DFT results

Q: What does GGA-PBEsol give for ordered ZrHfSi0.25Ge0.75 (#107)?
A: The near-Fermi-level density of states (DOS, window half-width ≈ 0.4 eV) is 0.673 states/eV per atom, the VRH shear modulus G is 58.23 GPa, the modulus of elasticity (Hill average) is 151.9 GPa, the single-crystal elastic constant C11 is 234.4 GPa, the single-crystal elastic constant C12 is 56.33 GPa and the single-crystal elastic constant C13 is 76.93 GPa.

Q: What does GGA-PBEsol give for ordered Ti4Zn0.5Cd0.5 (#65) (remark: doubtful: it relaxed to a cell whose proportions differ from the given one's by over 8%)?
A: The near-Fermi-level density of states (DOS, window half-width ≈ 0.4 eV) is 1.203 states/eV per atom, the VRH shear modulus G is 37.56 GPa, the modulus of elasticity (Hill average) is 101.3 GPa, the max. Γ phonon freq. (computed cell) is 273.2 1/cm, the formation energy referenced to the I4/mmm phases of Ti4Zn and Ti4Cd is 14.66 meV/atom and the Poisson's ratio (Hill) is 0.348.

Q: What does r²SCAN give for Ti3Ni3InGa2 (#38)?
A: The near-Fermi-level density of states (DOS, window half-width ≈ 0.4 eV) is 0.582 states/eV per atom, the max. Γ phonon freq. (computed cell) is 279.5 1/cm and the formation energy referenced to the P-62m phases of TiNiGa and TiNiIn is 3.657 meV/atom.

Task: estimate the GGA-PBEsol result for Nb6PdRh (#200).
Answer: near-Fermi-level density of states (DOS, window half-width ≈ 0.4 eV) 0.984 states/eV per atom, VRH shear modulus G 82.58 GPa, modulus of elasticity (Hill average) 219.2 GPa, max. Γ phonon freq. (computed cell) 265.8 1/cm, formation energy referenced to the Pm-3n phases of Nb3Rh and Nb3Pd -0.586 meV/atom and Poisson's ratio (Hill) 0.328

Task: estimate the HSE06 result for Fe3MoAl2 (#156).
Answer: near-Fermi-level density of states (DOS, window half-width ≈ 0.4 eV) 0.383 states/eV per atom, degree of spin polarisation around E_F 30.01 %, VRH shear modulus G 49.82 GPa, modulus of elasticity (Hill average) 133.7 GPa, max. Γ phonon freq. (computed cell) 394.0 1/cm and maximum atom-resolved spin moment 3.013 μ_B

Q: What does r²SCAN give for PtCu (#194)?
A: The near-Fermi-level density of states (DOS, window half-width ≈ 0.4 eV) is 0.466 states/eV per atom and the max. Γ phonon freq. (computed cell) is 236.4 1/cm.

Q: What does LAK give for BaSrPdO2Se (#139)?
A: The near-Fermi-level density of states (DOS, window half-width ≈ 0.4 eV) is 0.536 states/eV per atom.

Task: estimate the LDA result for Sc3Zr3Ru3CuPt2 (#44).
Answer: near-Fermi-level density of states (DOS, window half-width ≈ 0.4 eV) 0.613 states/eV per atom

Task: estimate the SCAN result for Ru4AlSn3 (Im-3m).
Answer: near-Fermi-level density of states (DOS, window half-width ≈ 0.4 eV) 0.225 states/eV per atom

Task: estimate the AM05 result for ordered W2Si0.25Ge0.75 (#89).
Answer: near-Fermi-level density of states (DOS, window half-width ≈ 0.4 eV) 0.642 states/eV per atom

Task: estimate the r2SCAN+rVV10 result for Sc3SiO (P4/mbm).
Answer: near-Fermi-level density of states (DOS, window half-width ≈ 0.4 eV) 0.560 states/eV per atom

Q: What does revTPSS give for Sr2Pt3Zn (#166)?
A: The near-Fermi-level density of states (DOS, window half-width ≈ 0.4 eV) is 0.347 states/eV per atom.